HSE06-D3(BJ)//r2SCAN+rVV10 run on (10-10) surface of AlN with one NH2 group on each outermost aluminum atom and one hydrogen atom on each outermost nitrogen atom, reaction N-AlMe2* + H → N-AlMe(CH2)* + H2 (hydrogen abstraction by a radical; following N-H* + AlMe3 → N-AlMe2* + CH4; the grafted Al is bonded to one N and one NH2 of the surface), lateral cell size 0.93 nm² (remark: not checked against measurements) finished: transition-state energy above the adsorbed reactants = 0.19 eV, transition-state energy relative to the separated reactants = 0.20 eV, Ea,rev (from adsorbed products) = 0.43 eV, overall energy barrier including desorption (largest rise from any state to a subsequent one) = 0.20 eV
r2SCAN+rVV10 run on otherwise clean silicon(001)-2×1, strained by +3.0% in-plane, reaction GeH3* → GeH2* + H* (decomposition of an adsorbed fragment; the group's H moves to a surface Si atom that is two bonds from its site, and its Ge atom bonds to a surface Si atom that is bonded to its site) at the two atoms of one dimer (Si-GeH3 and Si-H), lateral cell area of 2.51 nm² (remark: this method missed its lab check on barriers; a bare dimer is flat rather than buckled in some state; on this stretched face a flat dimer may be lower; the path was followed in a higher electronic state) finished: activation energy barrier (Ea) = 0.59 eV, reverse activation barrier Ea(rev) = 0.91 eV